Formula  Symmetry  System  Functional  Remark  Result
MgGeSbAs  #24  (1,1) superlattice  SG4  doubtful: the gap is so narrow that the bands may be inverted  hole mass (harmonic mean over directions) 0.070 m_e
Ba3SrCa4Si4  #6  -  r²SCAN  doubtful  hole mass (harmonic mean over directions) 0.562 m_e
KInS2  C2  -  GGA-PBEsol  -  hole mass (harmonic mean over directions) 0.788 m_e
YScC3N6  #11  (2,2) superlattice  r²SCAN  -  hole mass (harmonic mean over directions) 1.567 m_e; median energy of the optical transitions 6.674 eV
alpha-AgAlO2  -  -  r²SCAN  doubtful: two programs disagree under PBEsol  hole mass (harmonic mean over directions) 1.173 m_e
LiCuAl2Se2S2  #81  (2,2) superlattice  HSE  doubtful  hole mass (harmonic mean over directions) 1.166 m_e
Na2GeO3  Cmc21  -  GGA-PBEsol  -  hole mass (harmonic mean over directions) 3.300 m_e
InAl2GaP2Sb2  #1  -  r²SCAN  -  hole mass (harmonic mean over directions) 0.211 m_e
AgGa2S3Br  #8  -  GGA-PBEsol  doubtful  hole mass (harmonic mean over directions) 1.007 m_e
xenotime-type GdAsO4  -  -  r²SCAN  doubtful  hole mass (harmonic mean over directions) 2.237 m_e
RbHTe  P21/m  -  DFT-LDA  -  hole mass (harmonic mean over directions) 0.672 m_e
MgPbP2  I-42d  -  TASK  -  hole mass (harmonic mean over directions) 0.314 m_e